First-principles data

At the DFT (PBEsol) level, AuSnCo6In4 (P3m1) shows a magnetization M of 0.5 μB/atom.